Simulation summary

MS-B86bl gives Pt5IrSi3 (space group Amm2) a density of states N(E) averaged over approximately EF ± 0.2 eV of 0.440 states/eV per atom.
optB86b-vdW predicts that HgZn4SSe4 (space group R3m) (remark: doubtful: it includes the strain energy of another functional's geometry) has a formation energy of -0.6 eV per atom.
DFT (PBEsol) predicts that the Ti-Mn compound Ti3Mn (space group Immm, No. 71) (external pressure of 3 GPa) has a computed bandgap of 0.0 eV.
r2SCAN meta-GGA predicts that LaSi2TaO8 (space group I-4m2, No. 119) has a lowest optical phonon frequency at Γ (imaginary shown as negative) of 95.70 cm^-1.
r²SCAN+rVV10 predicts that SnS2 (space group Ibam) has a volume of 29 Å3/atom.
MACE-MPA-0 (machine-learned potential) gives ZnGaAsS (space group R3m, No. 160) (biaxially strained by +2.25% in the (0001) plane, cell otherwise fixed) an energy relative to the unstrained structure of 10.81 meV/atom and an average in-plane stress (tensile positive) of 3.292 GPa.
PET-MAD-S 1.6 (machine-learned potential) gives CaPd2As2P2 (space group Immm, No. 71) (remark: doubtful: the cell and its end members may not have kept one structure) a ΔE_mix vs. I4/mmm CaPd2P4 and I4/mmm CaPd2As4 of 29.08 meV/atom.
PET-OMAD-S+D3(BJ) (machine-learned potential) predicts that ordered Na0.5Li0.5InSe2 (space group I-4, No. 82) (remark: without LO-TO splitting) has an ω_max(Γ) of 335 cm^-1.